First-principles data

crystal  space group  functional  result
Y15GdO24  C2  r2SCAN and HSE06  electronic permittivity 3.52; ionic permittivity 9.09; refractive index 1.88; birefringence 0.001; reflectance below the gap 0.093; electronic polarisability 65.3 Å³ per formula unit
AuZnF5  P-1  HSE  electronic permittivity 2.59; refractive index 1.61; birefringence 0.226; reflectance below the gap 0.054; electronic polarisability 8.04 Å³ per formula unit
GaIn2F5  C2/c  HSE  electronic permittivity 3.75; refractive index 1.94; birefringence 0.252; reflectance below the gap 0.102; electronic polarisability 15.2 Å³ per formula unit
In3BiS6  P2_1/m  r2SCAN and r2SCAN+rVV10  electronic permittivity 8.40; ionic permittivity 35.0; refractive index 2.90; birefringence 0.374; reflectance below the gap 0.237; electronic polarisability 39.2 Å³ per formula unit
La4N2SeS2  C2/m  HSE  electronic permittivity 6.04; refractive index 2.46; birefringence 0.141; reflectance below the gap 0.178; electronic polarisability 33.5 Å³ per formula unit
CrBF5  C2/c  HSE  electronic permittivity 1.87; refractive index 1.37; birefringence 0.044; reflectance below the gap 0.024; electronic polarisability 5.17 Å³ per formula unit
Gd4Hf3O12  P-1  r2SCAN and HSE06  electronic permittivity 3.97; ionic permittivity 13.6; refractive index 1.99; birefringence 0.038; reflectance below the gap 0.110; electronic polarisability 30.6 Å³ per formula unit
Al4NiMgO8  R3m  r2SCAN+U and HSE06  electronic permittivity 3.12; ionic permittivity 5.29; refractive index 1.77; birefringence 0.030; reflectance below the gap 0.077; electronic polarisability 13.0 Å³ per formula unit